Task: estimate the rVV10 result for gold incorporated on the molybdenum sublattice in 2H-molybdenum diselenide (12.5% Au).
Answer: calculated energy gap between occupied and unoccupied states 0.000 eV

Q: What does N12 give for germanium incorporated on the tin sublattice in stannite-type copper cobalt tin selenide (1 in 4)?
A: The calculated energy gap between occupied and unoccupied states is 0.000 eV.

Q: What does BLYP give for a neutral titanium vacancy in Ba3Ti2MnO9 [P-3m1, trigonal] (30-atom cell)?
A: The calculated energy gap between occupied and unoccupied states is 0.000 eV.

Q: What does HSE06 give for a neutral Al interstitial in Ba3AlN3 [P63/m] (42-atom cell)?
A: The calculated energy gap between occupied and unoccupied states is 0.473 eV, the cell spin magnetic moment is 1 Bohr magnetons and the maximum spin magnetic moment on a single atom is 0.079 Bohr magnetons.